GaS (0001) on a 6H SiC (0001)B substrate
functional: r²SCAN+rVV10 with HSE06 band edges
valence band offset ΔEv (positive if lower in SiC): -0.97 eV
conduction band offset ΔEc (positive if lower in SiC): -1.60 eV